Simulation summary

HSE06//r2SCAN+rVV10 gives the pristine In$_{0.5}$Ga$_{0.5}$As(110) surface (periodic surface cell, 1.46 nm² in area) (remark: the alloy is an ordered stand-in) a highest occupied state of the slab relative to the vacuum level of -5.28 eV and a conduction band edge position of the slab vs. vacuum of -3.83 eV.

r2SCAN predicts that an O atom (bonded to 1 Ga and 2 Zn; 3.22 Å from the defect) at an O vacancy holding one H (charge +1; as H on metal; the missing O was bonded to 1 Ga and 3 Zn; nearest metals Zn at 1.8 Å, Zn at 1.8 Å, Zn at 2.7 Å, Zn at 2.9 Å and Ga at 2.9 Å) in amorphous indium gallium zinc oxide with an atomic ratio of In:Ga:Zn = 1:3:6 (remark: not checked against measurements; a learned potential made the glass; includes a lasting rearrangement of the glass; without the cell's charged background, about 0.2 eV higher per unit of positive charge; with the core hole its sign may differ) has an initial-state oxygen 1s core-electron binding energy minus its mean value in the film without defects of -0.37 eV and an initial-state chemical shift of the O 1s XPS binding energy from the same atom's defect-free value of -0.14 eV.

DD-PBE0 on HSE06 geometries gives the Mg$_{Zn}$-Ag$_{Zn}$ complex in ZnO (charge 0, spin 1/2, about C1 symmetry, nucleus: Zn with 4 O at 1.96 to 1.99 Å, 3.06 Å from the atom with the most spin) a quadrupole coupling constant of ⁶⁷Zn of 6.91 MHz and a N↑ − N↓ in the atom's Voronoi cell of 0.004 electrons.

RPBE//rev-vdW-DF2 predicts that N2H4 adsorbed on Rh(111) precovered with 1.9 (MeCp) per nm² (1.57 nm² cell) (remark: the same calculation in rev-vdW-DF2 missed its lab check on clean surfaces) has a surface binding energy of the adsorbate, E$_{b}$ (negative if bound) of -0.27 eV.

rev-vdW-DF2 gives MoCl5 adsorbed on Si-terminated tetragonal MoSi2(112) precovered with 6.5 Cl per nm² (1.24 nm² cell) (remark: this method missed its lab check on clean surfaces; the surface itself rearranges; the layer rearranges into a higher form than its reference, and a lower one may exist; an adsorbed state may be short-lived; may include a further rebuilding of the surface; it binds differently on the clean surface) a ΔE$_{ads}$ relative to the clean surface (positive = weaker adsorption) of 2.31 eV.

HSE06 ΔSCF on r2SCAN geometries predicts that the V$_{Ga}$-Hf$_{Ga}$ complex in monoclinic Ga$_{2}$O$_{3}$ (charge -2, on the Ga site with 4 O at 1.84 to 1.87 Å, atom: O with 3 Ga at 1.89 to 1.94 Å, 2.0 Å from the defect) (remark: such values missed their lab check) has a ΔE$_{B}$(O 1s) relative to the same site in the perfect lattice of -1.91 eV and an O 1s core-level binding energy shift relative to the average over O sites in the perfect crystal of -1.81 eV.

r2SCAN gives interstitial O next to interstitial O in monoclinic ZrO2 (P21/c) (charge +1, at a 3-fold site of O, C1 symmetry, local vibrational mode: the 2nd highest of 2, mainly a stretch of O-O) (remark: its lab check passed, but had no case like this) a harm. freq. of 927 1/cm, a harmonic mode frequency ω (¹⁸O/¹⁸O defect instead of ¹⁶O/¹⁶O) of 901 1/cm and a harmonic wavenumber after ¹⁶O → ¹⁸O isotope substitution at an O site 1.47 Å from the defect O atom of 902 1/cm.

HSE06 gives Ba on Al's site in Al7BN8 (Cm) (an ordered alloy, on the 4b site with 4 N neighbours at a mean 1.90 Å) (remark: a lower state may be missing; not checked against measurements) a ZPL energy for electron capture by the 0 charge state of 3.57 eV, a structural relaxation energy after a defect of charge 0 captures an electron of 0.77 eV, a mean energy of the phonons coupled to electron capture by a center of charge 0 of 77 meV, a HR factor S, lower limit (e⁻ capture, charge state 0) of 10.0, a classical activation energy for non-radiative electron capture by a centre of charge 0 of 2.54 eV and a vertical emission energy for radiative electron capture by the 0 state of 2.80 eV.

PBE0-D3(BJ)//ωB97X-D3(BJ) gives the gas-phase protolysis Pt(MeCp)(CH3)3 + HBr → Pt(MeCp)(CH3)2Br + CH4 (remark: the same calculation in ωB97M-V missed its lab check on activation energies) a relative enthalpy ΔH of the singlet TS in step 1 of 2 at 298 K (separated reactants as zero) of 73.4 kJ/mol.

r2SCAN+rVV10 gives a short-circuited metal/insulator/metal stack of monoclinic P21/c Hf$_{0.5}$Zr$_{0.5}$O$_{2}$(001) with Ta-terminated TaN(111) contacts on both sides (8 cation planes thick, ordered alloy, clamped to the polar phase's lattice, twofold axis a along the polar phase's long axis, rock-salt TaN strained to fit the film, abrupt single-domain model, at the narrower of its two interfaces) (remark: not checked against measurements; the film reconstructed here) a d$_{int}$ (last cation plane of the film to first plane of the electrode) of 2.60 Å, a first-layer buckling of the electrode of 0.44 Å, an electrode Bader charge (half nearest the interface) of 3.80 e/nm², an average net charge on the film's outermost oxygen atoms from Bader analysis of -1.34 e and a max. height of film O above the film's terminating cation layer of 1.39 Å.

optB88-vdW//rev-vdW-DF2 predicts that OOH adsorbed on the Ru(0001) surface precovered with 11.8 × 10^14 O atoms/cm² (slab area 1.02 × 10⁻¹⁴ cm² per cell) (remark: the same calculation in rev-vdW-DF2 missed its lab check on clean surfaces; an adsorbed state may be short-lived) has a formation energy (reference species: H$_{2}$O(g), H$_{2}$(g)) of 3.29 eV.

HSE06 predicts that Si on Ga's site with added H near the interface of Al2O3 on GaN(0001) (0.9 Å from the Al$_{2}$O$_{3}$/Ga-face GaN(0001) interface (interface 1), on the GaN side) (remark: one site in one model; the passivant doesn't stay bonded at the defect; not checked against measurements) has a reaction energy ΔE of passivation by atom exchange with H$_{2}$ molecules, for a Fermi level in the middle of the GaN band gap (ΔE < 0 if exothermic) of -0.05 eV.

r2SCAN gives a silicon monovacancy near the interface of HfO$_{2}$ with the (001) face of silicon (3.0 Å into the Si from interface 2, the lower (001) face of Si against HfO2, at a site bonded to 4 Si) (remark: one site in one model; one charge is only metastable; a nearby site is lower; a lower state of another sort isn't counted; not converged with the cell's size; a broken-symmetry spin state; the same calculation in HSE06 missed its lab check) a (+1/0) charge transition level above the Si VBM of -0.01 eV.

PBEsol ΔSCF on HSE06 geometries predicts that a Si atom (bonded to 1 H at 1.48 Å, 2 Si at 2.32 to 2.33 Å and 1 Ge at 2.38 Å; bonded to the added H; 1.6 Å into the Si0.75Ge0.25 from the Si0.75Ge0.25/SiO2 interface at the channel's upper face) at a Si vacancy with added 2 H (charge 0; 2.5 Å into the Si0.75Ge0.25 from the Si0.75Ge0.25/SiO2 interface at the channel's upper face) in a stack of HfO2/SiO2 on Si0.75Ge0.25(001) strained to Si (remark: atoms' shifts narrowly missed their lab check; one small model of the interface; the alloy is an ordered stand-in; the frozen core made Si's shifts 12% too large in test molecules) has a change in the same atom's Si 2p binding energy on introducing the defect of -0.10 eV, a Si 2p binding-energy shift excluding final-state screening, vs. the same atom with no defect of -0.25 eV and a ΔE$_{B}$^final(Si 2p), screening term only, vs. the same atom without the defect of 0.15 eV.

HISS predicts that In on Si's site next to interstitial Cr in diamond cubic Si (Fd-3m) (net spin 4 μB at charge +1 and 5 μB at charge 0) (remark: such values missed their lab check) has a vertical emission energy for radiative capture of an electron by the defect in charge state +1 of 0.88 eV, a vertical photoionization energy for electron emission from charge state 0 of 1.08 eV, an E$_{em}$ for hole capture at q = 0 (vertical, if radiative) of 0.34 eV and a vertical excitation energy from the VBM to the defect level, initial charge state +1 of 0.54 eV.

r2SCAN predicts that the recoil ejection of Cl from the surface of initially bare Ge(100), with buckled dimers (p(2×2)), then modified (added HCl: 0.8 per nm²) (kick along the outward normal to the Cl atom, which has 1 Cl-Ge bond to the surface and is outermost, 1.28 nm² cell at 0 K) (remark: this method missed its lab check on differences between elements' cohesive energies) has an unrelaxed binding energy of Cl (cost of removal as a neutral atom, all atoms fixed) of 3.64 eV.

r2SCAN gives interstitial H in amorphous In-Ge oxide (In:Ge = 5:1) (charge 0, with H bonded to In at 2.32 Å, and 2.41 Å from the nearest O) (remark: a learned potential made the glass) a net charge on H by Bader partitioning of -0.04 e.

ωB97M-V/SMD//B3LYP-D4 gives HF-mediated Si–N bond cleavage in the Si(NHSiH$_{3}$)$_{2}$(NH$_{2}$)-NHSiH$_{3}$ cluster model of SiN_x in water (associative pathway, 3 additional explicit waters, etchant concentration 1 mol/L) (remark: this method missed its lab check) a G$_{rel}$ of intermediate 2 (adduct, 25 °C, reference: reactants at infinite separation) of 27.4 kJ/mol, a ΔG(TS3, H transfer) vs. separated reactants at 25 °C of 31.9 kJ/mol and an Int3 adduct free energy vs. free reactants (25 °C) of -9.0 kJ/mol.

PBEsol on HSE06 geometries gives Ta$_{Hf}$ in ZrHfO$_{4}$ (No. 7) (polar orthorhombic phase, Hf and Zr in alternate (001) planes, charge 0, spin 1/2, about C1 symmetry, nucleus: Zr with 7 O at 2.04 to 2.26 Å, 3.92 Å from the atom with the most spin) (remark: not checked against measurements) a ⁹¹Zr nuclear quadrupole coupling constant (NQCC) of 17.2 MHz.

RPBE//rev-vdW-DF2 gives the fragmentation of surface-bound AlCp(N(CH$_{3}$)$_{2}$)2 into Al(N(CH$_{3}$)$_{2}$)2 and cyclopentadienyl adsorbates on the aluminum/ruthenium-terminated (110) facet of RuAl (remark: this method puts whole depositions too far uphill; an adsorbate's ring lies on the surface, and has nearly left its metal) a reaction energy for separately adsorbed reactants and products of 0.00 eV.

DD-RSH-CAM gives As on N's site in Si2ON2 (Cmc21) an off-centre displacement of the As atom at charge +4 of 1.75 Å.

HSE06 predicts that Cl$_{i}$ in cubic AlGa$_{7}$As$_{8}$ (No. 216) (ordered structure, atoms exchanged with the bulk elements) (remark: a lower state may be missing; not checked against measurements) has a midgap formation energy of 1.85 eV, a q minimizing the formation energy E$_{f}$(q) at E$_{F}$ = E$_{g}$/2 above the VBM of 1 e, an energy of formation for net charge +1 with the electron chemical potential at the VBM of 1.10 eV and an energy of formation for net charge -1 with the electron chemical potential at the VBM of 2.98 eV.

HSE06 on r2SCAN geometries gives an In atom (bonded to 6 O; 3.70 Å from the defect) at an O vacancy with one H 2.6 Å away (charge -1; as H on metal; the missing O was bonded to 2 In and 1 Ga; the metals nearest to the vacant site are Ga at 1.6 Å, In at 1.9 Å, In at 2.0 Å, Ga at 3.6 Å and In at 3.7 Å) in a-In-Ga-O (cation ratio In:Ga = 1:1) (remark: such values missed their lab check, which had only other elements; a learned potential made the glass; metals trap two of the electrons, and in HSE06 such forms are almost never as stable as charge +1; the sign means little, as η is near 1) a ¹¹⁵In nuclear quadrupole coupling constant (C_Q) of -164 MHz.

ωB97X-D3(BJ) gives the transition state of the gas-phase abstraction Co(tmeda)Cl2 + O → Co(CH3N(CH2)CH2CH2N(CH3)CH3)Cl2 + OH (quartet path; tmeda: tetramethylethylenediamine) an unsigned imaginary frequency ν$_{i}$ of 1749 1/cm, a d(Co–O) of the additional bond between the reactants of 1.76 Å, a Co-O MBO (additional reactant–reactant bond) of 1.08, a sum of Hirshfeld atomic charges Σq over the fragment from reactant 1 of 0.27 e and a net unpaired spin population on the atoms from the first reactant of 2.42.

LAK on r2SCAN geometries gives a Zn atom (bonded to 4 O; 2.83 Å from the defect) at an O vacancy (charge +2; the missing O was bonded to 2 Ga and 1 Zn; nearest metals Ga at 1.4 Å, Zn at 2.2 Å, Ga at 2.5 Å, Zn at 2.7 Å and Zn at 2.8 Å) in amorphous indium gallium zinc oxide with an atomic ratio of In:Ga:Zn = 2:1:3 (remark: such values missed their lab check; a learned potential made the glass; includes a lasting rearrangement of the glass) a ⁶⁷Zn quadrupole coupling C_Q (eQV_zz/h) of -20.1 MHz.

r2SCAN+rVV10 predicts that the reaction Si-N + H2 → Si-H + H-N of one molecule with one Si-N bond in a-Hf$_{2}$Si$_{2}$O$_{5}$N$_{2}$ (at one 1.68 Å bond picked as typical, with the attacked Si bonded to 2 O and 2 N, and the leaving N to 2 Si and 1 Hf at angles of 126° and 134° to the bond, at the transition state) (remark: a learned potential made the glass; the attacked bond doesn't fully break; a higher saddle may lie on the way) has a net charge on the attacked Si by Bader partitioning of 3.14 e, a leaving N Bader charge of -2.02 e, a Bader charge on the attacking H atom of the molecule of -0.59 e and a QTAIM charge of the transferred H atom of 0.38 e.

ωB97X-D3(BJ) predicts that WH$_{2}$(O)Cl$_{2}$ + AlH$_{3}$ → WH$_{3}$(O)Cl + AlH$_{2}$Cl (gas-phase ligand exchange) has a W–Cl bond distance (reacting bond, first reactant) of 2.27 Å, a W-Cl Mayer BO (reacting bond, reactant 1) of 1.09, a W Hirshfeld charge (first reactant) of 0.60 e, a length of the reacting Al–H bond in the second reactant of 1.59 Å, a MBO of the reacting Al–H bond in reactant 2 of 0.95 and a Hirshfeld atomic charge q(Al) in the second reactant of 0.49 e.

r2SCAN+rVV10 gives a single Co adatom on Al(111) with Ta in a quarter of its top layer (remark: functionals disagree on its spin; the added element's arrangement is assumed) a shortest interatomic distance to Al at the top of the lowest hopping barrier of 2.33 Å, a h$_{TS}$ of the easiest hop (zero at the clean surface's outermost atom) of 1.58 Å and an unsigned Hirshfeld spin moment of the adatom in the transition state for the easiest hop of 1.95 Bohr magnetons.

PBE0-D3(BJ)//ωB97X-D3(BJ) predicts that the gas-phase ion-pair formation e⁻ + SbCl3(NMe3) → SbCl2(NMe3)⁺ + Cl⁻ + e⁻ (remark: not checked against measurements) has an E$_{th}$ (thermochemical, 0 K) of 5.97 eV.

HSE06 + one-dimensional multiphonon theory gives the O$_{C}$-N$_{C}$ complex in 4H-SiC (h and k C sites, moment 1 μB for q = 0 and 0 μB for q = -1, metastable structure for q = 0) (remark: one charge is never the lowest (negative U); it has rearranged away from the named sites; one vibration describes it poorly; such values missed their lab check badly, and real capture can be far faster) a direct multiphonon electron capture cross-section at 300 K, charge state 0 of 3.2e-17 cm², a direct multiphonon electron capture cross-section at 150 K, charge state 0 of 7.6e-20 cm², a direct multiphonon electron capture cross-section at 450 K, charge state 0 of 2.3e-16 cm², a direct multiphonon electron capture coefficient at 300 K for the defect in charge state 0 of 6.3e-10 cm³/s and an E$_{a}$ of the electron capture cross section around 300 K, defect initially in charge state 0 of 0.16 eV.

rev-vdW-DF2 gives the band of the antisymmetric Ru-C stretch of CH bonded to two C and Ru (mixed with the skeletal bend at CH bonded to two C and Ru; 2 modes per cell) at the reacting site after the step RuCp2 → Ru(C5H5)* + C5H5* on bare Ir(111) (1.0 nm² cell) (remark: such values missed their lab check in r2SCAN+rVV10; the product may have lower forms) a harmonic vibrational frequency (intensity-weighted average) of 323 1/cm.

harmonic transition-state theory on RPBE//rev-vdW-DF2 gives the reaction (Cp)* → CHCHCHCHCH* on Al-terminated Ni2Al3(10-11) a log10 k$_{fwd}$ (s⁻¹) at 200 °C of -4.0, a log10 k$_{fwd}$ (s⁻¹) at 300 °C of -1.0, a log10 k$_{fwd}$ (s⁻¹) at 400 °C of 1.2 and a base-10 logarithm of the reverse reaction rate constant in s⁻¹ at 300 °C of 1.5.